DFT results

[r2SCAN+rVV10] RaBa2Cl6 [P-62m]: calculated bandgap = 5.06 eV
[r2SCAN+rVV10] PrRh2IrB2 [Cmmm]: crystal density = 11.47 g/cc, energy relative to competing phases = 34 meV atom⁻¹, density of states at the Fermi energy = 0.47 per eV per atom
[DFT-r2SCAN] Zn2BeWN4 [Pc]: formation energy per atom = -0.60 eV/atom
[DD-RSH-CAM with spin-orbit coupling] LiAgBr2 [I-42d]: calculated DD-RSH-CAM minimum direct gap minus fundamental gap = 0.00 eV
[DFT-r2SCAN] Ca4YO(BO3)3 [Cm]: crystal density = 3.29 g/cc, energy relative to competing phases = 2 meV atom⁻¹, atomization energy per atom = 6.54 eV/atom [measured: density 3.269 g/cm³]
[DFT-r2SCAN] hexagonal La2O2S [P-3m1]: calculated Kane energy EP of the lowest direct interband transition = 0.05 eV
[DFT-r2SCAN] NaLiNb2N4 [R-3m]: crystal density = 5.06 g/cc, energy relative to competing phases = 22 meV atom⁻¹, atomization energy per atom = 5.38 eV/atom
[DFT-r2SCAN] Pb2(C2O4)Cl2 [C2/m]: high-frequency dielectric constant ε∞ = 4.23, lowest optic-mode frequency ω_opt,min = 34 cm⁻¹, max. Gamma-point phonon frequency (incl. LO/TO splitting) = 1731 cm⁻¹